Simulation summary

According to r2SCAN on HSE06 geometries, the Lu–Cu complex (Lu(Hf)–Cu(i)) in baddeleyite-type HfO2 (charge +1, spin 1/2, about C1 symmetry, nucleus: Cu with 4 O at 1.90 to 1.92 Å and 2 Hf at 2.55 Å, part of the defect and with the most spin) has a net unpaired spin inside the atomic Voronoi polyhedron of 0.564 electrons.